When Se (P3121) is measured, a = 4.36, c = 4.95 Å (298 K, crystalline) and the density is 4.79 g/cm³ (hexagonal (metallic)).
Task: estimate the r²SCAN+D3(BJ) result for t-elemental selenium.
Answer: lattice constant c 5.021 Å, density 4.856 g/cm³, mean distance to the nearest neighbour 2.384 Å, shortest distance from Se to its first shell of neighbours 2.384 Å and longest distance from Se to its first shell of neighbours 2.384 Å

Q: What does HSE06 give for Li3Tl (Fm-3m) (at 1.5 GPa)?
A: The density of states within about 0.2 eV of the Fermi level is 0.325 states/eV per atom and the mean Fermi velocity is 10.10 10⁵ m/s.